{"formula": "hexagonal ScZr2N3", "sg": "No. 186", "xc": "r2SCAN with the coupling to phonons", "electronic specific heat coefficient γ calculated with r2SCAN [mJ/(mol K²)]": 2.30}